Simulation summary

| Compound | Space group | Functional | Result |
|---|---|---|---|
| Bi2Ge4Se7 | Cm | r²SCAN+D4 | density 6.33 g/cm³; energy above competing phases 38 meV/atom |
| Ga2Mg2SeS4 | #164 | r²SCAN+rVV10 | density 3.54 g/cm³; energy above competing phases 42 meV/atom; cohesive energy 3.91 eV/atom |
| ordered AgAuGa0.4Al6.6N7 | #156 | r²SCAN | density 5.53 g/cm³; energy above competing phases 31 meV/atom; cohesive energy 5.40 eV/atom; states at Fermi level 0.04 per eV per atom |
| NiNa2Si11 | #131 | HSE | density 2.59 g/cm³; energy above competing phases 61 meV/atom |